DFT results

Formula  System  Functional  Remark  Result
a-HfO2 with a surface OH coverage of 6.7 per nm²  reaction C2H5* + H2O → C2H6O + H* at a full inhibitor layer of iodoethane (bound by EtI → C2H5* + I*; 1.7 per nm²), surface cell area 1.19 nm²  HSE06-D3(BJ)//r2SCAN+rVV10  r2SCAN+rVV10 missed its lab check on layers' densities and losses; one patch of a glass that a learned potential made  E_a from the adsorbed state 2.02 eV; apparent barrier (transition state vs. separated reactants) 1.31 eV; ΔE, separated reactants → adsorbed products -0.72 eV
clean TiN(100)  bis(ethylcyclopentadienyl)ruthenium adsorbed on a full inhibitor layer of p-toluidine (bound by toluidine → C7H8N* + ½ H2; 5.6 per nm²), less one molecule per cell,, surface cell area 1.78 nm²  transition-state theory on r2SCAN+rVV10  not checked against measurements; with estimated vibrations  Arrhenius activation energy E_a,des for desorption of the intact molecule, T = 250 °C 0.62 eV; base-10 logarithm of the Arrhenius A factor for non-dissociative desorption in s⁻¹ at 250 °C 18.2; log10(k_des/s⁻¹) for molecular desorption at 150 °C 10.8; log10(k_des/s⁻¹) for molecular desorption at 250 °C 12.2
bare Ru(0001) surface  tris(acetylacetonato)ruthenium adsorbed on a full inhibitor layer of (dimethylamino)trimethylsilane (bound by SiMe3(NMe2) → SiC5H14N* + ½ H2; 1.9 per nm²), less one molecule per cell,, 1.57 nm² slab cell, gas phase at 10 Pa  transition-state theory on r2SCAN+rVV10  not checked against measurements; with estimated vibrations  log10 of the equilibrium fractional coverage by the intact molecule at 250 °C, ignoring reactions -5.1
dried a-SiO2 with strained, exposed Si sites and 1.4 free OH/nm²  reaction [C6H5N]H* + Ru(EtCp)2 → [C6H5N]Ru(EtCp)* + EtCpH (Ru(EtCp)2 = bis(ethylcyclopentadienyl)ruthenium) at a full inhibitor layer of aniline (bound by aniline → C6H6N* + H*; 1.4 per nm²), 1.45 nm² slab cell, gas phase at 10 Pa  transition-state theory on optB88-vdW//r2SCAN+rVV10  not checked against measurements; one patch of a glass that a learned potential made; the slab has a lower form; with estimated vibrations  log10(r_net / s⁻¹) per site at 150 °C, competing reactions neglected -23.5; log10(r_net / s⁻¹) per site at 250 °C, competing reactions neglected -19.6; log10(r_net / s⁻¹) per site at 350 °C, competing reactions neglected -16.9
bare Mo(110) surface  reaction Mo(CO)6 → Mo(CO)6* (between the inhibitors) at a full inhibitor layer of iodoethane (bound by EtI → C2H5* + I*; 2.6 per nm²), surface cell area 1.54 nm²  optB88-vdW//r2SCAN+rVV10  not checked against measurements; the inhibitors move aside, over an unknown barrier; the top is only an upper limit; the top may be a constrained point on the way into the layer  apparent barrier (transition state vs. separated reactants) -0.23 eV; E_a from the adsorbed state 0.41 eV
bare Cu(111) surface  reaction [C6H6N]* + SiH(NMe2)3 → NMe2* + [C6H6N]SiH(NMe2)2 (SiH(NMe2)3 = tris(dimethylamino)silane) at a full inhibitor layer of aniline (bound by aniline → C6H6N* + ½ H2; 5.4 per nm²), less one molecule per cell,, 1.48 nm² slab cell, gas phase at 10 Pa  transition-state theory on optB88-vdW//r2SCAN+rVV10  not checked against measurements; a lower path may exist; a surface atom is drawn up, over an unknown barrier; an inhibitor lifts off the surface, over an unknown barrier; from a constrained structure, not a true saddle; with estimated vibrations  Arrhenius activation energy of the surface reaction starting from the adsorbed state at 250 °C 3.92 eV; decadic logarithm of the rate coefficient in s⁻¹ for reaction out of the adsorbed state at 250 °C -25.7; log10 of the fraction of impinging molecules that react at 250 °C -38.0
bare W(110)  reaction [C4H9S]* + Ta(NtBu)(NMe2)3 → NMe2* + [C4H9S]Ta(NtBu)(NMe2)2 (Ta(NtBu)(NMe2)3 = (tert-butylimido)tris(dimethylamido)tantalum) at a full inhibitor layer of butanethiol (bound by BuSH → C4H9S* + ½ H2; 6.1 per nm²), less one molecule per cell,, 1.48 nm² cell  rev-vdW-DF2//r2SCAN+rVV10  not checked against measurements; from a constrained structure, not a true saddle; the reference layer relaxed to a lower form  apparent barrier (transition state vs. separated reactants) 5.65 eV; E_a from the adsorbed state 6.27 eV
amorphous Al2O3 with 7.2 OH per nm²  reaction O-H* + ZnEt2 → O-ZnEt* + C2H6 (ZnEt2 = diethylzinc) at a full inhibitor layer of aniline (bound by aniline + OH* → C6H6N* + H2O; 4.5 per nm²), less one molecule per cell,, 1.11 nm² cell  r2SCAN+rVV10  one patch of a glass that a learned potential made; the slab has a lower form  d_TS(H–C), reacting atoms 1.38 Å; transition-state Zn-O distance of the reacting pairs, shorter of the two 2.81 Å; longer of the two Zn-O distances involved in the reaction at the transition state 2.83 Å; d_TS(O–H), reacting atoms 1.31 Å; d_TS(Zn–C), reacting atoms 2.14 Å